BeTi (Pm-3m): calculated and measured properties

Lattice constant a: calculated: DFT-r2SCAN 2.927 Å; DFT-PBEsol 2.905 Å | expt.: 2.94 Å (B2, CsCl type, metastable phase, approximate stoichiometry)